r²SCAN+rVV10 predicts that Bi3ScS6 (R-3) has a bulk elastic modulus of 56 GPa.

r2SCAN predicts that rock-salt indium monoarsenide (No. 225) has a bulk elastic modulus of 72 GPa. Experimentally, InAs (Fm-3m) has a bulk modulus of 40.6 GPa (6-coordinate, high-pressure phase).

r²SCAN+rVV10 gives Rb1 S6 Ta1 U1 (No. 149) a bulk elastic modulus of 24 GPa.

r²SCAN+U predicts that La2 Mo2 O7 (No. 88) has a bulk elastic modulus of 183 GPa.

r²SCAN+rVV10 gives La6Ge2SbSe3 (C2/m) a bulk elastic modulus of 64 GPa.

r2SCAN gives F6 Hf1 In2 (No. 164) a bulk elastic modulus of 12 GPa.

r²SCAN+rVV10 predicts that Ba2 Bi4 Pt1 Rh1 (No. 38) has a bulk elastic modulus of 59 GPa.

r2SCAN gives Ca3Ni2Sn4 (C2/m) a bulk elastic modulus of 58 GPa.

r2SCAN gives C1 Cl1 La2 (No. 166) a bulk elastic modulus of 68 GPa.

r²SCAN+rVV10 gives C12H12CdN4O5S (P-1) a bulk elastic modulus of 16 GPa.

r2SCAN gives Cu2 Ga2 Sc3 (No. 71) a bulk elastic modulus of 92 GPa.

r2SCAN gives Al3 Ti1 Zr5 (No. 193) a bulk elastic modulus of 107 GPa.